Relaxed structures from a DFT study of Al on La's site next to interstitial O in La2O3 (P-3m1)

They can include metastable forms, forms that only their symmetry keeps from distorting, and reference structures, such as a clean host or a free molecule. Many lattices were held, and may come from another functional. Learned potentials proposed many of the starting structures, and made any amorphous part.

A supercell with the defect (1 Al, 47 La and 73 O atoms, charge -2), relaxed in r2SCAN:
121
Lattice="0 13.6321 0 11.8057 -6.816 0 0 -6.816 -12.254" pbc="T T T"
O 11.782 -13.299 -12.161
O 7.907 -6.834 -12.203
O 9.544 -3.552 -12.167
O 5.908 -3.363 -12.153
O 1.937 -3.254 -12.2
O 3.939 0.009 -12.23
O 5.956 3.287 -12.168
O 2.211 3.206 -12.131
La 5.883 -7.996 -10.773
La 9.802 -7.925 -10.752
La 7.846 -4.557 -10.767
La 0.001 -4.51 -10.785
La 3.929 -4.526 -10.781
La 9.844 -1.144 -10.792
La 0.027 2.309 -10.805
La 1.96 5.688 -10.833
La 5.915 -1.194 -10.708
La 1.999 -1.112 -10.721
La 3.95 2.267 -10.743
La 7.86 2.257 -10.748
O 0.004 4.568 -10.158
O 7.866 -9.106 -10.099
O 1.989 -5.656 -10.106
O 5.845 -5.735 -10.122
O 9.88 -5.688 -10.082
O 0.002 -2.159 -10.082
O 5.953 1.061 -10.053
O 9.808 1.125 -10.078
O 3.929 4.554 -10.062
O 3.933 -2.274 -10.036
O 7.874 -2.25 -10.025
O 1.945 1.131 -10.015
O 1.961 5.698 -8.37
O 11.782 -11.324 -8.322
O 5.894 -7.974 -8.306
O 9.802 -7.96 -8.306
O 3.961 -4.56 -8.324
O 7.854 -4.566 -8.312
O 11.803 -4.481 -8.331
O 9.847 -1.147 -8.31
O 7.85 2.268 -8.306
O 5.899 -1.17 -8.224
O 1.995 -1.125 -8.233
O 3.954 2.266 -8.234
La 5.912 -5.7 -7.666
La 9.86 -5.671 -7.691
La 0.007 -2.235 -7.662
La 9.825 1.126 -7.682
La 7.848 4.526 -7.656
La 0.026 4.583 -7.676
La 1.958 7.975 -7.704
La 3.932 -2.322 -7.595
La 7.883 -2.295 -7.613
La 5.911 1.109 -7.609
La 1.93 1.174 -7.624
La 3.9 4.55 -7.637
O 11.697 -6.74 -6.264
O 1.969 -3.529 -6.248
O 11.803 0.052 -6.162
O 1.902 3.529 -6.2
O 7.875 -6.859 -6.115
O 5.936 -3.532 -6.14
O 9.789 -3.417 -6.107
O 3.955 -0.009 -6.087
O 7.947 0.044 -6.122
O 5.994 3.43 -6.075
O 9.815 3.414 -6.143
O 3.904 6.775 -6.114
La 9.829 -7.93 -4.755
La 0.018 9.091 -4.765
La 3.943 -4.677 -4.655
La 11.696 -4.465 -4.66
La 7.852 -4.554 -4.6
La 9.796 -1.082 -4.596
La 2.133 -1.034 -4.593
La 7.902 2.292 -4.62
La 5.927 5.611 -4.59
La 1.968 5.678 -4.612
La 5.794 -1.132 -4.494
La 3.924 2.166 -4.495
O 0.049 -2.231 -4.202
O 3.912 -2.481 -4.104
O 1.795 1.245 -4.124
O 7.86 -2.27 -3.953
O 11.776 -2.209 -3.965
O 5.983 1.153 -3.977
O 3.926 4.519 -3.957
O 9.822 -5.752 -3.935
O 9.908 1.19 -3.926
O 7.949 4.576 -3.913
O 5.931 7.891 -3.941
O 1.884 7.979 -3.942
O 3.721 -0.124 -2.974
Al 11.761 4.529 -2.389
O 9.847 -1.076 -2.153
O 7.811 2.24 -2.175
O 0.005 2.311 -2.215
O 11.771 2.755 -2.175
O 10.23 5.428 -2.172
O 1.96 5.754 -2.178
O 3.959 9.063 -2.207
O 7.922 -4.59 -2.146
O 1.463 -1.421 -2.062
O 5.982 -1.278 -2.055
O 5.946 5.654 -2.143
O 3.894 2.399 -2.048
La 3.809 -2.205 -1.628
La 1.981 0.999 -1.634
La 5.767 1.031 -1.576
La 9.954 -5.779 -1.51
La 7.95 -2.318 -1.483
La 9.843 1.247 -1.499
La 7.96 4.501 -1.494
La 0.025 4.571 -1.521
La 3.919 4.627 -1.482
La 5.918 7.95 -1.509
La 1.923 8.094 -1.516
O 8.027 6.709 -0.083
O 0.016 7.03 -0.112
O 9.884 -3.383 -0.005
O 3.834 -0.081 0.001
